DFT results

When ZrTiSe4 in P2/c is calculated with r2SCAN+rVV10, the ΔEf is -1.42 eV/atom.